Computed values

At the DFT (PBEsol) level, the (100) surface of PtPd3 (I4/mmm) (7.8 Å film) shows a γ_surf of 1.99 J m-2.

According to HISS, the (010) surface of titanium orthosilicate (P21/c, #14) (8.8 Å film) has a calculated band gap of 4.83 eV.

According to DFT (PBEsol), the (010) surface of Al2La3Sn2 (Immm, #71) (11.4 Å film) has an E_vac − EF of 3.45 eV.

At the r2SCAN+SOC level, an In substitutional on Sn in CGe3Si3Sn (R3m, #160) (1 in 4) shows a density of electronic states g(E) within roughly 0.4 eV on either side of the Fermi level of 0.110 states/eV per atom.

At the PET-OMat-S+D3(BJ) (machine-learned potential) level, neutral Hg on the Sb site in mercury pyroantimonate (Fd-3m, #227) (44-atom cell, from the pure elements) shows an E_f of 7.41 eV.

According to DFT (PBEsol), CoNiTiZn (I-4m2, #119) has an elastic stiffness constant C13 of 171.1 GPa, an elastic stiffness constant C33 of 232.8 GPa, an elastic stiffness constant C44 of 119.0 GPa, a Hill-averaged Poisson ratio of 0.319, a longitudinal acoustic velocity (polycrystalline average) of 6.062 km/s and a transverse sound velocity vt of the polycrystalline aggregate of 3.122 km/s.

At the DFT (PBEsol) level, a (110) film of indium(III) phosphide (about 10 Å thick) shows an ionization energy of 5.19 eV.

According to DFT-LDA, a neutral N-site vacancy (site 1 of 3) in In4N3P (Pm, #6) (32-atom cell, from the pure elements) (remark: doubtful: it includes the strain energy of another functional's geometry) has an E_f of 1.66 eV.

At the r2SCAN meta-GGA level, the (100) surface of CaSbO4 (P-1) (15.4 Å film) shows a γ_surf of 1.30 J m-2.

At the r2SCAN meta-GGA level, the (11-20) surface of IrKS2 (P-3m1, #164) (14.7 Å film) shows an electron affinity χ of 2.74 eV.

According to DFT (PBEsol), the (010) surface of Pd4Cu3In2 (C2/m) (4.0 Å film) has a density of electronic states g(E) within roughly 0.2 eV on either side of the Fermi level of 0.543 states/eV per atom.

According to r2SCAN+rVV10, a Br substitutional on S (site 2 of 5) in S5TaTe3W3 (Pm, #6) (1 in 10) has a lattice constant a of 5.751 Å, a unit-cell parameter b of 3.337 Å, a lattice parameter c of 13.52 Å, a mean distance between the dopant and its 3 nearest neighbours of 2.631 Å and a change in average atomic volume of 1.768 %.